{"formula": "ordered Zr0.25Hf0.75N", "sg": "C2/m", "xc": "GGA-PBEsol", "average Hf-site bond length (6 nearest neighbors) [Å]": 2.247}
{"formula": "Hf1 S1 Se1", "sg": "P2/m", "xc": "PBE+D3(BJ)", "average Hf-site bond length (6 nearest neighbors) [Å]": 2.605}
{"formula": "Li2NiHfS4", "sg": "P2/m", "xc": "GGA-PBEsol", "average Hf-site bond length (6 nearest neighbors) [Å]": 2.525}
{"formula": "Ba2 Hf1 O6 Ti1", "sg": "Fm-3m", "xc": "GGA-PBEsol", "remark": "doubtful", "average Hf-site bond length (6 nearest neighbors) [Å]": 2.081}
{"formula": "Hf1 Pt3 S1 Se7", "sg": "Pm", "xc": "PBE+D3(BJ)", "average Hf-site bond length (6 nearest neighbors) [Å]": 2.667}
{"formula": "GeHfO4", "sg": "P21/c", "xc": "GGA-PBE", "average Hf-site bond length (6 nearest neighbors) [Å]": 2.083}
{"formula": "Hf1 O9 Pb3 Ti2", "sg": "Cm", "xc": "GGA-PBEsol", "average Hf-site bond length (6 nearest neighbors) [Å]": 2.072}
{"formula": "Hf1 O8 Si3", "sg": "C2/m", "xc": "GGA-PBEsol", "average Hf-site bond length (6 nearest neighbors) [Å]": 2.032}